DFT results

an isolated Co adatom on Al(111) whose top layer contains Ag at a fraction of 1/4 was studied in r2SCAN+rVV10 (remark: a lower site may have been missed; functionals disagree on its spin; the added element's arrangement is assumed), where its closest Al separation at the diffusion saddle point (lowest-barrier hop) equals 2.36 Å, its Δz from the clean surface's topmost atom, at the saddle point of the hop with the lowest activation energy equals 1.64 Å and its unsigned Hirshfeld spin moment of the adatom in the transition state for the easiest hop equals 2.03 μ_B.